r2SCAN+rVV10 predicts that ordered SrGa0.5Al0.5 in Amm2 has a volume of 32.1 Å3/atom.
r2SCAN+rVV10 gives In3AlSb4 in P-43m a volume of 33.2 Å3/atom.